Ta5Cr (C2/m)
functional: r2SCAN
Curie-Weiss temperature θ$_{CW}$: 51 K
maximum magnon velocity: 15 km/s

Fm-3m Au(111) on P63/mmc K3Bi(0001)
functional: r2SCAN+rVV10 with HSE06 band edges
remark: this method failed a lab check: a barrier's change between two metals on one substrate
hole injection barrier: 0.60 eV

Ba$_2$Zn$_2$I (R-3m)
functional: r2SCAN+rVV10
maximum ρλ over the transport axes: 196 ×10⁻¹⁶ Ω m²

SrLa2Y (R-3m)
functional: r2SCAN
maximum ρλ over the transport axes: 29.4 ×10⁻¹⁶ Ω m²

α-tantalum hemicarbide (P-3m1), dilute Ba-for-Ta substitution
functional: r2SCAN
E$_{bind}$ of the solute with its most strongly bound neighboring vacancy: 4.03 eV

LiTe3 (P-3c1)
functional: r2SCAN+rVV10
calculated band gap: 0.37 eV

Au$_2$Ge$_2$Bi (I4/mmm), recoil-free γ-ray resonance absorption by gold-197
functional: r2SCAN
Au quadrupole splitting: -1.48 mm/s
zz component of the Au electric-field-gradient tensor in its principal axis system: -14.0 ×10²¹ V/m²
Au-site field-gradient asymmetry parameter: 0.00

BaLaCuO$_4$ (I4mm)
functional: r2SCAN
rms displacement of O along c at 298 K: 0.095 Å
rms displacement of O perpendicular to c at 298 K: 0.091 Å